First-principles data

Within HSE06+D3, a free-standing 2D crystal of monoclinic InGa3Se4 [Cm, no. 8] (number of layers: 1) (remark: doubtful) is found to have an electron affinity of 3.73 eV.